GGA-PBE gives TiSi3C4 (P3m1) a formation energy of -0.17 eV/atom.
vdW-DF-C09 predicts that PbCdS2 (P-6m2) (remark: doubtful: it includes the strain energy of another functional's geometry) has a formation energy of -0.38 eV/atom.
GGA-PBEsol predicts that InGaPSb (Pmm2) has a formation energy of -0.13 eV/atom.
SevenNet-l3i5 (machine-learned potential) gives ordered Na0.5Li0.5TaO3 (R3) a formation energy of -2.66 eV/atom.
GGA-PBE gives TiCoGeSi3 (C2) a formation energy of -0.18 eV/atom.
GGA-PBEsol predicts that Ca3Hf3Sn2C2 (P-4m2) has a formation energy of -0.38 eV/atom.
GGA-PBEsol gives Fe2AlB2 MAB phase a formation energy of -0.44 eV/atom.
GGA-PBE gives NiAs-type CuSn (P63/mmc) a formation energy of -0.03 eV/atom.